DFT results

1. SiH2F2(ads) → SiHF2(ads) + H(ads) on Si-terminated Mo5Si3(110): rev-vdW-DF2 (remark: this method missed its lab check; the barrier may be too low, as DFT didn't follow the whole path; it probably has a faster way to split) energy barrier for the surface reaction from the adsorbed initial state 0.03 eV, ETS relative to the gas-phase reactant -1.17 eV
2. rutile SnO2 (P42/mnm), Os on Sn's site, charge +3, spin 1/2, about D2h symmetry, nucleus: O with 1 Os at 1.85 Å and 2 Sn at 2.26 to 2.27 Å, 1.85 Å from the atom with the most spin, mean of 2 alike: HSE06 ¹⁷O hyperfine coupling (Axx + Ayy + Azz)/3 1.41 MHz, anisotropic part b of the ¹⁷O hyperfine interaction (A∥ = a_iso + 2b) 2.44 MHz, ¹⁷O CQ -2.52 MHz, η 0.67, N↑ − N↓ in the atom's Voronoi cell -0.019 electrons, p-orbital spin population in the atom's PAW sphere -0.021 electrons